Simulation summary

Q: What does r²SCAN+U give for monoclinic CoFeF4 [P21/c]?
A: The u_rms(F) along a at 298 K is 0.110 angstrom, the u_rms(F) along b at 298 K is 0.118 angstrom and the square root of the c-axis mean-square displacement (MSD) of F at 298 K is 0.110 angstrom.

Task: estimate the r²SCAN result for Li2BeCl4 [Pnma].
Answer: u_rms(Cl) along a at 298 K 0.131 angstrom, u_rms(Cl) along b at 298 K 0.131 angstrom and square root of the c-axis mean-square displacement (MSD) of Cl at 298 K 0.118 angstrom